{"compound": "orthorhombic Ca3WO5Cl2", "space_group": "Pnma, orthorhombic", "method": "r2SCAN shifted to the HSE06 gap", "refractive index at long wavelengths": 1.84, "electronic permittivity": 3.39, "refractive index at 589 nm": 1.87, "birefringence at long wavelengths": 0.012, "birefringence at 589 nm": 0.017, "Abbe number": 40}
{"compound": "rhombohedral Mg3MnI8", "space_group": "R-3m, rhombohedral", "method": "r2SCAN+U+rVV10 shifted to the HSE06 gap", "refractive index at long wavelengths": 2.08, "electronic permittivity": 4.31, "refractive index at 589 nm": 2.14, "birefringence at long wavelengths": 0.041, "birefringence at 589 nm": 0.049, "Abbe number": 23}
{"compound": "trigonal BaZnAsH", "space_group": "P3m1, trigonal", "method": "r2SCAN shifted to the HSE06 gap", "refractive index at long wavelengths": 2.94, "electronic permittivity": 8.66, "refractive index at 589 nm": 3.70, "birefringence at long wavelengths": 0.345, "birefringence at 589 nm": 0.906, "onset of direct absorption at 1 per μm [eV]": 2.07}
{"compound": "monoclinic KAmHfZrO6", "space_group": "Cm, monoclinic", "method": "r2SCAN shifted to the HSE06 gap", "refractive index at long wavelengths": 1.96, "electronic permittivity": 3.83, "refractive index at 589 nm": 1.99, "birefringence at long wavelengths": 0.053, "birefringence at 589 nm": 0.057, "Abbe number": 32}
{"compound": "orthorhombic Sr7GeN6", "space_group": "Pbcn, orthorhombic", "method": "r2SCAN shifted to the HSE06 gap", "refractive index at long wavelengths": 2.38, "electronic permittivity": 5.65, "refractive index at 589 nm": 2.59, "birefringence at long wavelengths": 0.007, "birefringence at 589 nm": 0.022, "onset of direct absorption at 1 per μm [eV]": 2.41}
{"compound": "monoclinic Cs2GaBSe4", "space_group": "C2, monoclinic", "method": "r2SCAN+rVV10 shifted to the HSE06 gap", "refractive index at long wavelengths": 2.10, "electronic permittivity": 4.43, "refractive index at 589 nm": 2.19, "birefringence at long wavelengths": 0.200, "birefringence at 589 nm": 0.229, "Abbe number": 18}
{"compound": "monoclinic C7H14BiNO2S2", "space_group": "P2_1, monoclinic", "method": "r2SCAN+rVV10 shifted to the HSE06 gap", "refractive index at long wavelengths": 1.89, "electronic permittivity": 3.57, "refractive index at 589 nm": 1.95, "birefringence at long wavelengths": 0.049, "birefringence at 589 nm": 0.050, "Abbe number": 21}
{"compound": "Fr2KGdF6", "space_group": "P-1", "method": "r2SCAN shifted to the HSE06 gap", "refractive index at long wavelengths": 1.51, "electronic permittivity": 2.27, "refractive index at 589 nm": 1.51, "birefringence at long wavelengths": 0.000, "birefringence at 589 nm": 0.000, "Abbe number": 90}
{"compound": "monoclinic Sr3NiInO6", "space_group": "P2_1/c, monoclinic", "method": "r2SCAN+U shifted to the HSE06 gap", "refractive index at long wavelengths": 2.04, "electronic permittivity": 4.15, "refractive index at 589 nm": 2.15, "birefringence at long wavelengths": 0.106, "birefringence at 589 nm": 0.138, "onset of direct absorption at 1 per μm [eV]": 2.50}
{"compound": "SrGeSe3", "space_group": "P21/c", "method": "r2SCAN+rVV10 shifted to the HSE06 gap", "refractive index at long wavelengths": 2.88, "electronic permittivity": 8.29, "refractive index at 589 nm": 3.41, "birefringence at long wavelengths": 1.120, "birefringence at 589 nm": 1.962, "onset of direct absorption at 1 per μm [eV]": 1.60}
{"compound": "orthorhombic CaV2O4", "space_group": "C222_1, orthorhombic", "method": "r2SCAN+U shifted to the HSE06 gap", "refractive index at long wavelengths": 2.24, "electronic permittivity": 5.01, "refractive index at 589 nm": 2.39, "birefringence at long wavelengths": 0.285, "birefringence at 589 nm": 0.473, "Abbe number": 7.1}
{"compound": "trigonal PbGaIO6", "space_group": "P312, trigonal", "method": "r2SCAN shifted to the HSE06 gap", "refractive index at long wavelengths": 2.01, "electronic permittivity": 4.03, "refractive index at 589 nm": 2.07, "birefringence at long wavelengths": 0.024, "birefringence at 589 nm": 0.036, "Abbe number": 22}